tetragonal ZrO<sub>2</sub> by DFT (PBEsol) → elastic constant C<sub>44</sub> 34.29 GPa, largest normal-mode wavenumber at the simulation cell's Brillouin-zone center 686.5 cm⁻¹, ν<sub>VRH</sub> 0.322, polycrystalline longitudinal sound velocity 6.908 km s⁻¹, S-wave velocity of the polycrystalline material 3.538 km s⁻¹, Θ<sub>D</sub> (elastic) 529.0 K; vs experimental value: Poisson's ratio 0.31 (tetragonal, TZP ceramic); ZrO2 (phase not stated): longitudinal speed of sound 7020 m/s (ceramic, sample density 5.70 g/cm3), transverse speed of sound 3660 m/s, or 3.66 km/s (ceramic, sample density 5.70 g/cm3)
In<sub>2</sub>Ga<sub>5</sub>AlP<sub>8</sub> (#156) by PET-MAD-S 1.6 (machine-learned potential) → elastic constant C<sub>44</sub> 35.44 GPa, ν<sub>VRH</sub> 0.259, H<sub>V</sub> (empirical estimate) 6.575 GPa, polycrystalline longitudinal sound velocity 5.717 km s⁻¹, S-wave velocity of the polycrystalline material 3.262 km s⁻¹, Θ<sub>D</sub> (elastic) 387.3 K
TaRhIr<sub>2</sub> (#123) by SevenNet-l3i5 (machine-learned potential) → elastic constant C<sub>44</sub> 105.4 GPa, ν<sub>VRH</sub> 0.364, polycrystalline longitudinal sound velocity 4.834 km s⁻¹, S-wave velocity of the polycrystalline material 2.233 km s⁻¹, Θ<sub>D</sub> (elastic) 303.0 K
Bi4P2Se3 (P-3m1) by rVV10 → elastic constant C<sub>44</sub> 30.99 GPa, ν<sub>VRH</sub> 0.236
SrPbCu<sub>2</sub>As<sub>2</sub> (#164) by PET-OMat-S (machine-learned potential) → elastic constant C<sub>44</sub> 30.27 GPa, ν<sub>VRH</sub> 0.267, polycrystalline longitudinal sound velocity 3.852 km s⁻¹, S-wave velocity of the polycrystalline material 2.171 km s⁻¹, Θ<sub>D</sub> (elastic) 255.4 K
stannite-type Cu<sub>2</sub>ZnSiSe<sub>4</sub> by PET-OMAD-S (machine-learned potential) → elastic constant C<sub>44</sub> 41.18 GPa, ν<sub>VRH</sub> 0.321, polycrystalline longitudinal sound velocity 4.519 km s⁻¹, S-wave velocity of the polycrystalline material 2.321 km s⁻¹, Θ<sub>D</sub> (elastic) 281.8 K
Ti4C2GeSn (P-6m2) by SevenNet-l3i5 (machine-learned potential) → elastic constant C<sub>44</sub> 54.23 GPa, ν<sub>VRH</sub> 0.292, polycrystalline longitudinal sound velocity 6.034 km s⁻¹, S-wave velocity of the polycrystalline material 3.272 km s⁻¹, Θ<sub>D</sub> (elastic) 448.4 K
AgInSiSe4 (I-4) by PET-OMat-S (machine-learned potential) → elastic constant C<sub>44</sub> 21.58 GPa, ν<sub>VRH</sub> 0.249, polycrystalline longitudinal sound velocity 3.119 km s⁻¹, S-wave velocity of the polycrystalline material 1.804 km s⁻¹, Θ<sub>D</sub> (elastic) 199.0 K
Ru5GeSi4 (P4/mmm) by DFT (PBEsol) → elastic constant C<sub>44</sub> 83.79 GPa, ν<sub>VRH</sub> 0.315, polycrystalline longitudinal sound velocity 6.803 km s⁻¹, S-wave velocity of the polycrystalline material 3.537 km s⁻¹, Θ<sub>D</sub> (elastic) 507.1 K
AuZnGe (F-43m) by DFT (PBEsol) → elastic constant C<sub>44</sub> 21.88 GPa, ħω_p (directional average) 6.942 eV, direction-averaged ρλ 11.57 10⁻¹⁶ Ω m², ν<sub>VRH</sub> 0.430, polycrystalline longitudinal sound velocity 3.441 km s⁻¹, S-wave velocity of the polycrystalline material 1.204 km s⁻¹
ordered Ge<sub>0.7</sub>Si<sub>0.3</sub> (#160) by MACE-MPA-0 (machine-learned potential) → elastic constant C<sub>44</sub> 37.51 GPa, ν<sub>VRH</sub> 0.262, H<sub>V</sub> (empirical estimate) 6.482 GPa, polycrystalline longitudinal sound velocity 5.505 km s⁻¹, S-wave velocity of the polycrystalline material 3.125 km s⁻¹, Θ<sub>D</sub> (elastic) 367.0 K
Pb<sub>4</sub>MgSe<sub>2</sub>Te<sub>3</sub> (#160) by MACE-MPA-0 (machine-learned potential) → elastic constant C<sub>44</sub> 28.77 GPa, ν<sub>VRH</sub> 0.295, polycrystalline longitudinal sound velocity 3.023 km s⁻¹, S-wave velocity of the polycrystalline material 1.630 km s⁻¹, Θ<sub>D</sub> (elastic) 171.6 K
Hg3Cd3S5Se (P3m1) by PET-OMAD-S (machine-learned potential) → elastic constant C<sub>44</sub> 12.56 GPa, ν<sub>VRH</sub> 0.380, polycrystalline longitudinal sound velocity 3.480 km s⁻¹, S-wave velocity of the polycrystalline material 1.532 km s⁻¹, Θ<sub>D</sub> (elastic) 174.8 K
Ta<sub>2</sub>MoC<sub>2</sub>Si (#107) by MACE-MPA-0 (machine-learned potential) → elastic constant C<sub>44</sub> 48.96 GPa, ν<sub>VRH</sub> 0.343, polycrystalline longitudinal sound velocity 5.748 km s⁻¹, S-wave velocity of the polycrystalline material 2.812 km s⁻¹, Θ<sub>D</sub> (elastic) 396.4 K
TaAuCuZn (#216) by DFT (PBEsol) → elastic constant C<sub>44</sub> 65.70 GPa, ħω_p (directional average) 4.658 eV, direction-averaged ρλ 12.48 10⁻¹⁶ Ω m², ν<sub>VRH</sub> 0.442
Li<sub>2</sub>RaSnSe<sub>4</sub> (#121) by PET-MAD-S 1.6 (machine-learned potential) → elastic constant C<sub>44</sub> 15.26 GPa, ν<sub>VRH</sub> 0.328, polycrystalline longitudinal sound velocity 3.395 km s⁻¹, S-wave velocity of the polycrystalline material 1.718 km s⁻¹, Θ<sub>D</sub> (elastic) 187.0 K